{"compound": "O_i in amorphous InGaZnO4", "system": "at a site where it rests at charge 0 as a peroxide ion, with O bonded to Ga at 1.86 Å, and O bonded to Zn at 2.01 Å, In at 2.15 Å", "method": "HSE06 (relaxed in HSE06)", "remark": "a learned potential made the glass; not checked against measurements, and a related check on crystals missed; one site in one model", "charge-state transition level (−/0) under the CBM [eV]": 0.53, "charge-state transition level (2−/−) under the CBM [eV]": 1.41, "charge-state transition level (2−/0) referenced to the VBM [eV]": 1.66, "charge-state transition level (−/0) referenced to the VBM [eV]": 2.10, "charge-state transition level (2−/−) referenced to the VBM [eV]": 1.22}